Calculated properties

| crystal | space group | system | theory | remark | result |
|---|---|---|---|---|---|
| Y2MoRu3 | R-3m | - | r²SCAN | the magnetic order is undecided | largest atomic moment 0.31 μB; magnetisation 0.08 T; size of the spin polarisation at Fermi level 8 %; lead of parallel spins over the best other order 0.0 meV per magnetic atom |
| Pt5Ge2 | C2/c | - | r²SCAN | - | net moment 0.00 μB per atom |
| CdGa2SnP4 | I-42m | - | r2SCAN+rVV10 | - | lattice thermal conductivity in its best direction at 300 K by the Boltzmann equation in r2SCAN 27.38 W/(m K) |
| AlSi2Se6 | I-42d | - | r2SCAN+rVV10 | - | density 4.09 g/cm³; energy above competing phases 96 meV/atom; cohesive energy 3.80 eV/atom; states at Fermi level 0.66 per eV per atom |
| GaAl3As4 | P-43m | - | r2SCAN's bands fitted to HSE06's (with spin-orbit coupling) | - | band gap of the bands used, in HSE06 with spin-orbit coupling 1.80 eV |
| Ti8CN6 | Fm-3m | - | r²SCAN | - | energy of formation -1.77 eV per atom |
| ZrW3O8 | P3m1 | - | r2SCAN+U | - | bulk modulus 207 GPa |
| K2MoO2F4 | Cm | gap: G0W0 | G0W0 from r2SCAN | - | computed least direct gap by G0W0, before the exciton 6.95 eV |
| Ba2O | P4/nmm | - | rev-vdW-DF2 | - | density 4.02 g/cm³; energy above competing phases 69 meV/atom; states at Fermi level 0.57 per eV per atom |
| NbV2O3 | P4/mmm | - | r²SCAN | - | ratio of the second-greatest to the greatest of the three principal plasma energies 1; share of sunlight that a flat surface absorbs 48 %; transmittance of daylight through a film 10 nm thick 26 %; plasmonic quality −ε1/ε2 at 633 nm 0.00; reflectance at 633 nm 51 %; contrast of the reflectance between polarisations at 633 nm 6 points |
| (PH2F2)(BF4) | P1 | - | r2SCAN+rVV10 | - | bulk modulus 14 GPa |
| Te3SeO8 | P-1 | (001) surface | r2SCAN+rVV10 | - | surface energy 0.22 J/m² |
| Mn6Fe7 | R-3m | - | r²SCAN | - | volume 12.8 Å³ per atom |
| PbTh2O2 | I4/mmm | - | r²SCAN | - | density 11.07 g/cm³; energy above competing phases 6 meV/atom; cohesive energy 6.78 eV/atom; states at Fermi level 0.12 per eV per atom |
| wurtzite-derived Mg2PN3 | - | - | HSE06 | - | computed least direct gap 5.78 eV |
| Na2N2O3 | P-1 | - | r2SCAN+rVV10 | - | volume 11.5 Å³ per atom |
| CaGa2AlON3 | P63mc | - | r²SCAN | - | volume 11.8 Å³ per atom |
| Pb2CrVO7F | P21 | - | r2SCAN+U | - | bulk modulus 40 GPa |
| GeSi15C16 | I-43m | - | HSE06 | - | energy of formation -0.23 eV per atom |
| Os3Ge4As3 | Im-3m | - | r2SCAN+rVV10 | - | volume 16.4 Å³ per atom |
| AgGaSn2P4 | I-4 | - | r²SCAN | - | computed band gap 0.44 eV |
| BeSiP2 | I-42d | pair: Be Si | a learned potential | - | cost of the cheapest exchange of two atoms by a learned potential, in cells that it relaxed and DFT didn't 1.33 eV; height of the lowest other order in the smallest cells, or in any if it lies clearly below the crystal, by a learned potential, in cells that it relaxed and DFT didn't 6 meV per atom |
| KAg3Sn4Si6As12 | R3m | - | HSE06 | - | computed least direct gap 0.66 eV |
| CuSbTe3 | R3m | - | r2SCAN+D4 | - | density 7.15 g/cm³; states at Fermi level 0.646 per eV per atom |
| AgCuVO4 | Pnma | temperature: 300 | Boltzmann equation in PET-OMat, on a structure that the potential relaxed and DFT didn't | - | share of the lattice thermal conductivity that is tunnelling between modes at 300 K by the Boltzmann equation in a learned potential 36.63 %; share of the heat-carrying phonons' scattering that is by four-phonon collisions at 300 K by the Boltzmann equation in a learned potential 19.4 %; free path beyond which half of the heat is carried at 300 K by the Boltzmann equation in a learned potential 4.6 nm; lattice thermal conductivity along a at 300 K by the Boltzmann equation in a learned potential 1.03 W/(m K); lattice thermal conductivity along b at 300 K by the Boltzmann equation in a learned potential 1.28 W/(m K); lattice thermal conductivity along c at 300 K by the Boltzmann equation in a learned potential 0.97 W/(m K) |
| SnGe3B12 | Ima2 | - | r²SCAN | - | bulk modulus 146 GPa |
| Mo2AlSi3 | P3112 | (11-22) surface | r²SCAN | - | work function 4.51 eV |
| Pb3BiAuS5 | Cm | - | rev-vdW-DF2 | - | volume 26.6 Å³ per atom |
| CuSbTeSe | Pnma | - | HSE06+D3 | - | energy of formation -0.17 eV per atom |
| ScHfOs2 | Fm-3m | - | r²SCAN | - | density 15.02 g/cm³; cohesive energy 7.27 eV/atom; states at Fermi level 0.583 per eV per atom |
| CsGaSb3As | Pnma | temperature: 300 | r2SCAN+rVV10 | - | lattice thermal conductivity along c at 300 K by the Boltzmann equation in r2SCAN 0.89 W/(m K) |
| Be2Al2O5 | Pna2_1 | - | DD-r2SCANH | - | excess of the least direct gap over the band gap by DD-r2SCANH 0.45 eV |